Computed values

| crystal | symmetry | case | functional | result |
|---|---|---|---|---|
| ordered Ga₀.₅In₀.₅As₀.₅Sb₀.₅ | No. 160 | - | DFT (PBE) | volume per atom 29.8 Å3/atom |
| K2WO4 | C2/m | +1.6% biaxial strain in the (001) plane | r2SCAN meta-GGA | calculated E_gap 5.19 eV |
| hcp Rh | - | under an applied pressure of 4.5 GPa | DFT (PBEsol) | DOS within ~0.2 eV of EF 1.607 states/eV per atom; Fermi velocity averaged over the Fermi surface 3.925 10⁵ m/s |
| TaScSr₂O₆ | No. 15 | under biaxial strain of +1% in the (001) plane | DFT (PBEsol) | calculated E_gap 3.44 eV |